At the r2SCAN+rVV10 level, the (10-1) surface of Bi3B4Br5 in P1 (remark: perhaps lowered by a distortion) shows an E_surf of 0.20 J/m².
According to r2SCAN+rVV10, Tl2TiO5 in C2/c has an atomic volume of 12.7 Å³ per atom.